Calculated properties

DFT (PBEsol) gives Hf4Zr3C2N5 (space group I4mm) an electronic DOS in a window of about ±0.4 eV centered on the Fermi energy of 0.267 states/eV per atom.

HSE06+D3(BJ) predicts that Hf3Zr2Se7Te3 (space group P3m1, trigonal) has an electronic DOS in a window of about ±0.4 eV centered on the Fermi energy of 0.143 states/eV per atom.

r2SCAN meta-GGA gives substitutional Sc on the Zr site (ScZr) (18-fold site) in Zr2Co12P7 (space group P-6, hexagonal) (1-in-4 replacement) an electronic DOS in a window of about ±0.4 eV centered on the Fermi energy of 0.428 states/eV per atom, a spin polarization ratio near the Fermi energy of 13.50 %, a total magnetic moment per cell of 14.31 Bohr magnetons and a maximum spin magnetic moment on a single atom of 1.271 Bohr magnetons.

TM gives the neutral O interstitial (O_i) in La2Pd4InGe3 (space group P-4m2, tetragonal) (30-atom supercell) an electronic DOS in a window of about ±0.4 eV centered on the Fermi energy of 0.517 states/eV per atom.

r2SCAN meta-GGA predicts that ScTiN (space group Pnma, orthorhombic) has an electronic DOS in a window of about ±0.4 eV centered on the Fermi energy of 0.726 states/eV per atom.

HSE06 hybrid DFT gives MnAl12 (space group Im-3) an electronic DOS in a window of about ±0.4 eV centered on the Fermi energy of 0.226 states/eV per atom.

DFT (PBEsol) gives substitutional Pb on the Al site (PbAl) in PtAuAl4 (space group P4/mmm, tetragonal) (1-in-16 replacement) an electronic DOS in a window of about ±0.4 eV centered on the Fermi energy of 0.355 states/eV per atom.

HSE06 hybrid DFT gives Mg2TiRh4In (space group P4/mmm) an electronic DOS in a window of about ±0.4 eV centered on the Fermi energy of 0.209 states/eV per atom.

DFT-LDA gives a neutral Se vacancy (VSe) (site 9 of 9) in ordered PtS0.2Se1.8 (space group P3m1, trigonal) (60-atom supercell) an electronic DOS in a window of about ±0.4 eV centered on the Fermi energy of 0.265 states/eV per atom.

DFT (PBEsol) gives substitutional Li on the Mg site (LiMg) (14-fold site) in BaMg6Sn2 (space group P4/mmm, tetragonal) (1-in-24 replacement) an electronic DOS in a window of about ±0.4 eV centered on the Fermi energy of 0.348 states/eV per atom.

r²SCAN+SOC gives Sb substituting for Ge (site 4 of 4) in Sn5Ge7 (space group P-4m2) (1 in 14) an electronic DOS in a window of about ±0.4 eV centered on the Fermi energy of 0.212 states/eV per atom.

OFR2 predicts that substitutional Li on the Zr site (LiZr) in dizirconium silicide (space group I4/mcm, tetragonal) (1-in-16 replacement) has an electronic DOS in a window of about ±0.4 eV centered on the Fermi energy of 0.685 states/eV per atom.

r2SCAN meta-GGA predicts that a neutral Si vacancy (VSi) in Hf4C2SiGe (space group P-6m2, hexagonal) (32-atom supercell) has an electronic DOS in a window of about ±0.4 eV centered on the Fermi energy of 0.367 states/eV per atom.

mBEEF predicts that a neutral N vacancy (site 2 of 4) in InGa5N4As2 (space group Cm) (36-atom cell) has an electronic DOS in a window of about ±0.4 eV centered on the Fermi energy of 0.115 states/eV per atom.

SOGGA predicts that In substituting for Mg in MgYNiCu (space group F-43m) (1 in 8) has an electronic DOS in a window of about ±0.4 eV centered on the Fermi energy of 0.663 states/eV per atom.

MS1 predicts that Zr5Ge3O (space group P-31m, trigonal) has an electronic DOS in a window of about ±0.4 eV centered on the Fermi energy of 0.414 states/eV per atom.

HSE06 hybrid DFT predicts that Ti5Sn3O (space group P63/mcm, hexagonal) has an electronic DOS in a window of about ±0.4 eV centered on the Fermi energy of 0.482 states/eV per atom.

DFT (PBEsol) predicts that substitutional P on the O site (PO) (next to 2 Ca and 3 Ti) in CaTi2O4 (space group Cmcm, orthorhombic) (1-in-24 replacement) has an electronic DOS in a window of about ±0.4 eV centered on the Fermi energy of 0.421 states/eV per atom.

BLYP gives Hf2NbMo3 (space group R-3m) an electronic DOS in a window of about ±0.4 eV centered on the Fermi energy of 0.742 states/eV per atom.

r2SCAN meta-GGA gives substitutional Li on the Ag site (LiAg) (site 2 of 5) in AgCu (space group P4mm, tetragonal) (1-in-20 replacement) an electronic DOS in a window of about ±0.4 eV centered on the Fermi energy of 0.274 states/eV per atom.

rVV10 predicts that a neutral Te-on-Se antisite (TeSe) (site 3 of 3) in TiMoSe3Te (space group P3m1, trigonal) (24-atom supercell) has an electronic DOS in a window of about ±0.4 eV centered on the Fermi energy of 0.406 states/eV per atom.

HSE06 hybrid DFT gives Ca2Pd3Zn (space group R-3m) an electronic DOS in a window of about ±0.4 eV centered on the Fermi energy of 0.271 states/eV per atom.

r2SCAN meta-GGA gives a neutral La vacancy (VLa) (next to 1 Ag, 4 Al and 9 La) in La4AgAl (space group P4/mmm, tetragonal) (24-atom supercell) an electronic DOS in a window of about ±0.4 eV centered on the Fermi energy of 0.991 states/eV per atom.

PBEsol+D3(BJ) predicts that LuB2C2 (space group P4/mbm, tetragonal) has an electronic DOS in a window of about ±0.4 eV centered on the Fermi energy of 0.154 states/eV per atom.